DFT results

Within unimolecular rate theory on CCSD(T)//PBE0-D3(BJ), gaseous HBr (10 Pa mixed with 100 Pa of N2) (remark: the same calculation in ωB97M-V missed its lab check on main-group rates) is found to have a log10 of the upper limit to the total single-step unimolecular decomposition rate in s⁻¹ at 100 °C of -43.1, a log10 of the upper limit to the total single-step unimolecular decomposition rate in s⁻¹ at 200 °C of -32.6, a log10 of the upper limit to the total single-step unimolecular decomposition rate in s⁻¹ at 300 °C of -25.8 and a log10 of the upper limit to the total single-step unimolecular decomposition rate in s⁻¹ at 400 °C of -20.9.

Within unimolecular rate theory on ωB97M-V//PBE0-D3(BJ), gaseous Ru(CH2CHCH2)2(cod) (10 Pa in 100 Pa of N2, cod: 1,5-cyclooctadiene) (remark: this method missed its lab check on main-group rates; faster routes may be missing; unsure, as CCSD(T) disagrees; a ground state's spin is unsure) is found to have a log10 of the upper limit to the total single-step unimolecular decomposition rate in s⁻¹ at 100 °C of -10.2, a log10 of the upper limit to the total single-step unimolecular decomposition rate in s⁻¹ at 200 °C of -3.5, a log10 of the upper limit to the total single-step unimolecular decomposition rate in s⁻¹ at 300 °C of 0.9, a log10 of the upper limit to the total single-step unimolecular decomposition rate in s⁻¹ at 400 °C of 3.9 and a temperature for an upper-limit total one-step unimolecular decomposition rate of 0.01 s⁻¹ of 230 °C.

gaseous Co(iPr-dad)2 (10 Pa in 100 Pa of N2, iPr-dad: 1,4-diisopropyl-1,4-diazabutadiene) was studied in unimolecular rate theory on PBE0-D3(BJ) (remark: the same calculation in ωB97M-V missed its lab check on main-group rates; faster routes may be missing), where its log10 of the upper limit to the total single-step unimolecular decomposition rate in s⁻¹ at 100 °C equals -10.2, its log10 of the upper limit to the total single-step unimolecular decomposition rate in s⁻¹ at 200 °C equals -3.8, its log10 of the upper limit to the total single-step unimolecular decomposition rate in s⁻¹ at 300 °C equals 0.3, its log10 of the upper limit to the total single-step unimolecular decomposition rate in s⁻¹ at 400 °C equals 3.2 and its temperature for an upper-limit total one-step unimolecular decomposition rate of 0.01 s⁻¹ equals 240 °C.

Within unimolecular rate theory on ωB97M-V//PBE0-D3(BJ), gaseous CuF (10 Pa mixed with 100 Pa of N2) (remark: this method missed its lab check on main-group rates) is found to have a log10 of the upper limit to the total single-step unimolecular decomposition rate in s⁻¹ at 100 °C of -50.5, a log10 of the upper limit to the total single-step unimolecular decomposition rate in s⁻¹ at 200 °C of -38.4, a log10 of the upper limit to the total single-step unimolecular decomposition rate in s⁻¹ at 300 °C of -30.6 and a log10 of the upper limit to the total single-step unimolecular decomposition rate in s⁻¹ at 400 °C of -25.0.

gaseous SiF4 (10 Pa mixed with 100 Pa of N2) was studied in unimolecular rate theory on r2SCAN-D4//PBE0-D3(BJ) (remark: the same calculation in ωB97M-V missed its lab check on main-group rates), where its log10 of the upper limit to the total single-step unimolecular decomposition rate in s⁻¹ at 100 °C equals -75.0, its log10 of the upper limit to the total single-step unimolecular decomposition rate in s⁻¹ at 200 °C equals -55.6, its log10 of the upper limit to the total single-step unimolecular decomposition rate in s⁻¹ at 300 °C equals -43.1 and its log10 of the upper limit to the total single-step unimolecular decomposition rate in s⁻¹ at 400 °C equals -34.4.

gaseous AlBrI2 (10 Pa in 100 Pa of N2) was studied in unimolecular rate theory on PBE0-D3(BJ) (remark: the same calculation in ωB97M-V missed its lab check on main-group rates), where its log10 of the upper limit to the total single-step unimolecular decomposition rate in s⁻¹ at 100 °C equals -30.1, its log10 of the upper limit to the total single-step unimolecular decomposition rate in s⁻¹ at 200 °C equals -21.2, its log10 of the upper limit to the total single-step unimolecular decomposition rate in s⁻¹ at 300 °C equals -15.5 and its log10 of the upper limit to the total single-step unimolecular decomposition rate in s⁻¹ at 400 °C equals -11.5.

gaseous CH3CH2CH2N(CH3)CH3 (10 Pa mixed with 100 Pa of N2) was studied in unimolecular rate theory on r2SCAN-D4//PBE0-D3(BJ) (remark: the same calculation in ωB97M-V missed its lab check on main-group rates), where its log10 of the upper limit to the total single-step unimolecular decomposition rate in s⁻¹ at 100 °C equals -19.2, its log10 of the upper limit to the total single-step unimolecular decomposition rate in s⁻¹ at 200 °C equals -10.8, its log10 of the upper limit to the total single-step unimolecular decomposition rate in s⁻¹ at 300 °C equals -5.3, its log10 of the upper limit to the total single-step unimolecular decomposition rate in s⁻¹ at 400 °C equals -1.4 and its temperature for an upper-limit total one-step unimolecular decomposition rate of 0.01 s⁻¹ equals 380 °C.

Within unimolecular rate theory on ωB97M-V//PBE0-D3(BJ), gaseous CH3NCO (10 Pa mixed with 100 Pa of N2) (remark: this method missed its lab check on main-group rates; faster routes may be missing; the fastest channel needs a change of spin, so may be far slower) is found to have a log10 of the upper limit to the total single-step unimolecular decomposition rate in s⁻¹ at 100 °C of -26.6, a log10 of the upper limit to the total single-step unimolecular decomposition rate in s⁻¹ at 200 °C of -17.8, a log10 of the upper limit to the total single-step unimolecular decomposition rate in s⁻¹ at 300 °C of -12.1, a log10 of the upper limit to the total single-step unimolecular decomposition rate in s⁻¹ at 400 °C of -8.3 and a temperature for an upper-limit total one-step unimolecular decomposition rate of 0.01 s⁻¹ of 675 °C.

Within unimolecular rate theory on r2SCAN-D4//PBE0-D3(BJ), gaseous CH3CH(CH3)NCHCHNC(CH2)CH3 (10 Pa mixed with 100 Pa of N2) (remark: the same calculation in ωB97M-V missed its lab check on main-group rates; faster routes may be missing) is found to have a log10 of the upper limit to the total single-step unimolecular decomposition rate in s⁻¹ at 100 °C of -15.4, a log10 of the upper limit to the total single-step unimolecular decomposition rate in s⁻¹ at 200 °C of -8.1, a log10 of the upper limit to the total single-step unimolecular decomposition rate in s⁻¹ at 300 °C of -3.3, a log10 of the upper limit to the total single-step unimolecular decomposition rate in s⁻¹ at 400 °C of 0.0 and a temperature for an upper-limit total one-step unimolecular decomposition rate of 0.01 s⁻¹ of 335 °C.

Within unimolecular rate theory on PBE0-D3(BJ), gaseous HN(CH3)2 (10 Pa mixed with 100 Pa of N2) (remark: the same calculation in ωB97M-V missed its lab check on main-group rates) is found to have a log10 of the upper limit to the total single-step unimolecular decomposition rate in s⁻¹ at 100 °C of -27.4, a log10 of the upper limit to the total single-step unimolecular decomposition rate in s⁻¹ at 200 °C of -17.8, a log10 of the upper limit to the total single-step unimolecular decomposition rate in s⁻¹ at 300 °C of -11.6, a log10 of the upper limit to the total single-step unimolecular decomposition rate in s⁻¹ at 400 °C of -7.4 and a temperature for an upper-limit total one-step unimolecular decomposition rate of 0.01 s⁻¹ of 610 °C.

Within unimolecular rate theory on PBE0-D3(BJ), gaseous Ni(acac)2 (10 Pa in 100 Pa of N2, acac: acetylacetonate) (remark: the same calculation in ωB97M-V missed its lab check on main-group rates; the fastest channel needs a change of spin, so may be far slower; a ground state's spin is unsure) is found to have a log10 of the upper limit to the total single-step unimolecular decomposition rate in s⁻¹ at 100 °C of -16.8, a log10 of the upper limit to the total single-step unimolecular decomposition rate in s⁻¹ at 200 °C of -9.4, a log10 of the upper limit to the total single-step unimolecular decomposition rate in s⁻¹ at 300 °C of -5.3, a log10 of the upper limit to the total single-step unimolecular decomposition rate in s⁻¹ at 400 °C of -2.4 and a temperature for an upper-limit total one-step unimolecular decomposition rate of 0.01 s⁻¹ of 415 °C.

gaseous RuOF2 (10 Pa mixed with 100 Pa of N2) was studied in unimolecular rate theory on PBE0-D3(BJ) (remark: the same calculation in ωB97M-V missed its lab check on main-group rates; the fastest channel needs a change of spin, so may be far slower; a ground state's spin is unsure; spin-orbit coupling is treated only roughly), where its log10 of the upper limit to the total single-step unimolecular decomposition rate in s⁻¹ at 100 °C equals -40.2, its log10 of the upper limit to the total single-step unimolecular decomposition rate in s⁻¹ at 200 °C equals -29.1, its log10 of the upper limit to the total single-step unimolecular decomposition rate in s⁻¹ at 300 °C equals -21.9 and its log10 of the upper limit to the total single-step unimolecular decomposition rate in s⁻¹ at 400 °C equals -16.9.